| Formula | Space group | Case | Theory | Remark | Result |
|---|---|---|---|---|---|
| Pd2CuSn | I4/mmm | -4.5% biaxial strain in the (010) plane | PBEsol | - | lowest optical-branch frequency at the BZ center (negative for an imaginary mode) 105.3 cm⁻¹ |
| Hg5SSeTe3 | #160 | under uniaxial strain of -1% in the [0001] direction | PBEsol | - | lowest optical-branch frequency at the BZ center (negative for an imaginary mode) 13.80 cm⁻¹ |
| Au2TiF6 | P-31m | - | AM05 | - | lowest optical-branch frequency at the BZ center (negative for an imaginary mode) 14.91 cm⁻¹ |
| wurtzite GaN | P63mc | +2.25% shear strain between [1-100] and [11-20] | r²SCAN | - | lowest optical-branch frequency at the BZ center (negative for an imaginary mode) 141.3 cm⁻¹ |
| Zn3PCl2I | #6 | - | r²SCAN | - | lowest optical-branch frequency at the BZ center (negative for an imaginary mode) 46.30 cm⁻¹; mean electronic dielectric constant ε_∞ 4.513; directionally averaged long-wavelength refractive index 2.124 |
| Ga4InAs5 | I-4m2 | - | GFN1-xTB (tight binding) | - | lowest optical-branch frequency at the BZ center (negative for an imaginary mode) 28.97 cm⁻¹ |
| N | P63/mmc | - | rVV10 | - | lowest optical-branch frequency at the BZ center (negative for an imaginary mode) -57.82 cm⁻¹ |
| Al2B3N5 | R3m | at 20 GPa | PBEsol | - | lowest optical-branch frequency at the BZ center (negative for an imaginary mode) 118.0 cm⁻¹; isotropic average of the lattice thermal conductivity tensor at 300 K 140.7 W/(m·K); phonon thermal conductivity κ_ph in the plane normal to c at 300 K 179.8 W/(m·K); directionally averaged lattice thermal conductivity at 300 K without isotope scattering 149.9 W/(m·K) |
| AgZn2GaTe4 | I-42m | - | MACE-MPA-0 (machine-learned potential) | - | lowest optical-branch frequency at the BZ center (negative for an imaginary mode) 40.36 cm⁻¹ |
| ordered Cd0.75Zn0.25Se | #115 | - | Stillinger-Weber (force field) | - | lowest optical-branch frequency at the BZ center (negative for an imaginary mode) 61.86 cm⁻¹ |
| TaZr2SiC4 | #156 | (11-20) biaxial strain, ε = +1.5% | MACE-MPA-0 (machine-learned potential) | - | lowest optical-branch frequency at the BZ center (negative for an imaginary mode) 60.16 cm⁻¹ |
| NbTaCN | #44 | - | PBEsol | - | lowest optical-branch frequency at the BZ center (negative for an imaginary mode) 149.3 cm⁻¹; electron-phonon coupling strength λ 0.751; conduction-electron mean free path at 300 K 2.977 nm |
| GePb2Si2C4Sn | #1 | under uniaxial strain of -0.5% in the [001] direction | HSE06 | - | lowest optical-branch frequency at the BZ center (negative for an imaginary mode) 91.89 cm⁻¹ |
| Zn5Cu3 | P4/mmm | - | PET-OMAD-S (machine-learned potential) | doubtful: it relaxed to a cell whose proportions differ from the given one's by over 8% | lowest optical-branch frequency at the BZ center (negative for an imaginary mode) 63.25 cm⁻¹ |
| CaB2HfO6 | #167 | - | r²SCAN | - | lowest optical-branch frequency at the BZ center (negative for an imaginary mode) 48.84 cm⁻¹; mean electronic dielectric constant ε_∞ 3.179; directionally averaged long-wavelength refractive index 1.783; Δn (n_e − n_o) -0.120 |
| CuRh2Hf3 | #123 | in the Hf3Co2Cu lattice | HSE06 | - | lowest optical-branch frequency at the BZ center (negative for an imaginary mode) 63.84 cm⁻¹ |
| potassium aurate | #63 | (001) biaxial strain, ε = +1.5% | PBEsol | - | lowest optical-branch frequency at the BZ center (negative for an imaginary mode) 79.93 cm⁻¹; mean electronic dielectric constant ε_∞ 3.497; directionally averaged long-wavelength refractive index 1.870 |
| InAl3Sb4 | Pmm2 | +1.6% uniaxial strain along [100], other dimensions held | r²SCAN | - | lowest optical-branch frequency at the BZ center (negative for an imaginary mode) 49.73 cm⁻¹; mean electronic dielectric constant ε_∞ 11.27; directionally averaged long-wavelength refractive index 3.357 |
| Al3B2As5 | #44 | (100) biaxial strain, ε = -1.5% | PET-MAD-S 1.6+D3(BJ) (machine-learned potential) | - | lowest optical-branch frequency at the BZ center (negative for an imaginary mode) 84.00 cm⁻¹ |
| TiSn2Se6 | C2/m | on the lattice of ZrSn2Se6 | rVV10 | - | lowest optical-branch frequency at the BZ center (negative for an imaginary mode) -102.5 cm⁻¹ |
| Ba3Mg2As4 | C2/m | at 4.5 GPa | PET-OMAD-S+D3(BJ) (machine-learned potential) | - | lowest optical-branch frequency at the BZ center (negative for an imaginary mode) 76.11 cm⁻¹ |
| AuKS2 | #47 | - | r²SCAN | - | lowest optical-branch frequency at the BZ center (negative for an imaginary mode) 80.84 cm⁻¹; isotropic average of the lattice thermal conductivity tensor at 300 K 3.051 W/(m·K); directionally averaged lattice thermal conductivity at 300 K without isotope scattering 3.078 W/(m·K) |
| Al2Sr3As4 | #15 | +1.5% (100) biaxial strain, out-of-plane dimension fixed | r²SCAN | - | lowest optical-branch frequency at the BZ center (negative for an imaginary mode) 53.41 cm⁻¹; mean electronic dielectric constant ε_∞ 7.964; directionally averaged long-wavelength refractive index 2.822 |
| In2La3Si | #164 | - | MACE-MPA-0 (machine-learned potential) | - | lowest optical-branch frequency at the BZ center (negative for an imaginary mode) 57.64 cm⁻¹ |
| GaInB2Sb4 | #38 | - | BEEF-vdW | - | lowest optical-branch frequency at the BZ center (negative for an imaginary mode) 27.35 cm⁻¹ |
| ZnAuHf4 | #65 | - | MACE-MPA-0 (machine-learned potential) | - | lowest optical-branch frequency at the BZ center (negative for an imaginary mode) 55.97 cm⁻¹ |
| Ba3Ag2Cd2As4 | P-3m1 | on the lattice of Ba3Au2Cd2As4 | PBEsol | - | lowest optical-branch frequency at the BZ center (negative for an imaginary mode) 33.55 cm⁻¹ |
| AuAgNb10 | #12 | - | MACE-MPA-0 (machine-learned potential) | - | lowest optical-branch frequency at the BZ center (negative for an imaginary mode) -50.97 cm⁻¹ |
| AgYSn2 | P4/mmm | - | r²SCAN | - | lowest optical-branch frequency at the BZ center (negative for an imaginary mode) 58.36 cm⁻¹ |
| Ca4PCl5 | #12 | uniaxial [100] strain of +2%, laterally clamped | PBEsol | - | lowest optical-branch frequency at the BZ center (negative for an imaginary mode) 56.42 cm⁻¹; mean electronic dielectric constant ε_∞ 3.598; directionally averaged long-wavelength refractive index 1.897 |
| AgYS2 | #19 | in the YAgSe2 lattice | r²SCAN | - | lowest optical-branch frequency at the BZ center (negative for an imaginary mode) 11.58 cm⁻¹ |
| Pd2La2PSbO2 | #99 | in the La2Pd2PAsO2 lattice | SevenNet-0 (machine-learned potential) | doubtful: it relaxed to a cell whose proportions differ from the given one's by over 8% | lowest optical-branch frequency at the BZ center (negative for an imaginary mode) 61.87 cm⁻¹ |